ZrReSeTe3 [P3m1] by DFT-HSE06 (remark: doubtful: it includes the strain energy of another functional's geometry) -> formation energy -0.5 eV/atom
LaMn2AlGaB [P4mm] by DFT-PBEsol -> formation energy -0.4 eV/atom
K4OBrI [I4mm] by SevenNet-0 (machine-learned potential) -> formation energy -1.5 eV/atom
Ga2AlBN4 [P3m1] by RPA@r2SCAN -> formation energy -0.8 eV/atom
TaGe2 [I4/mmm] by PET-OMat-S (machine-learned potential) -> formation energy -0.2 eV/atom
AuInS2 [P-4m2] by RPA@r2SCAN -> formation energy -0.4 eV/atom
Nb2Mo2CN3 [P2/m] by vdW-DF3-opt2 -> formation energy -0.8 eV/atom
Mg2SiGeN4 [Pc] by DFT (LDA) (remark: doubtful: it includes the strain energy of another functional's geometry) -> formation energy -1.2 eV/atom
SiSTe [R-3m] by r2SCAN+D3(BJ) -> formation energy -0.2 eV/atom
LiAg2NbSe2S2 [P2] by DFT-HSE06 -> formation energy -0.8 eV/atom
Fr2CsK3Br6 [C2/m] by r2SCAN+rVV10 -> formation energy -2.1 eV/atom
ScTiB4 [P6/mmm] by DFT-r2SCAN -> formation energy -1.0 eV/atom